{"formula": "LaNi8P5", "sg": "Pmmn, #59", "xc": "r²SCAN", "resistivity times mean free path along worst axis [×10⁻¹⁶ Ω m²]": 28.0}
{"formula": "EuAmV2O8", "sg": "I-4m2, #119", "xc": "r²SCAN", "resistivity times mean free path along worst axis [×10⁻¹⁶ Ω m²]": 314, "spin polarisation of current [%]": 100}